hybrid DFT (HSE06) gives Sn₂GeO₆ [P4₂/mnm, tetragonal] a calculated minimum direct band gap of 3.02 eV. DFT (r2SCAN) gives In₈Ag₃Ca₃(1 2 3) surface [Immm, orthorhombic] a specific surface energy of 0.76 J/m^2. DFT (r2SCAN) predicts that Mn7ZnN2 [P4/mmm] has a calculated bandgap energy of 0.00 eV. DFT (r2SCAN) gives IrBaO₂ [Cmcm, orthorhombic] a crystallographic density Dx of 8.69 g/cc, a signed distance to the hull of all other phases (positive above) of 112 meV atom⁻¹, an energy of cohesion of 5.47 eV/atom and a DOS at the Fermi level of 0.23 per eV per atom. DFT (r2SCAN) predicts that Nb₂CeN₄ [Cmcm, orthorhombic] has a ΔHf of -1.42 eV/atom. DFT (r2SCAN) predicts that Sm2Pd2In [P4/mbm] has a lowest antisite pair formation energy of 1.49 eV. DFT (PBEsol) predicts that V₅Ba₂O₉ [P4/mmm, tetragonal] has a ΔHf of -2.58 eV/atom. DFT (r2SCAN) gives Ga₃Zn₂Tb₂(1 0 3) surface [Cmcm, orthorhombic] a work function of 3.84 eV. r2SCAN+rVV10 predicts that 2H-LaBr₂ has a shear elastic modulus of 12 GPa and an E-modulus of 30 GPa. DFT (r2SCAN) predicts that HfAu3 [Pmmn] has an average volume per atom of 17.9 Å³/atom. hybrid DFT (HSE06) predicts that Ag₅SbS₄ [Cmc2₁, orthorhombic] has a calculated minimum direct band gap of 1.57 eV. Experiment gives it a band gap of 1.6 eV (stephanite). r2SCAN+D4 gives Bi₅Au₃Sb [P31m, trigonal] a crystallographic density Dx of 11.77 g/cc, a signed distance to the hull of all other phases (positive above) of 21 meV atom⁻¹ and a DOS at the Fermi level of 0.47 per eV per atom.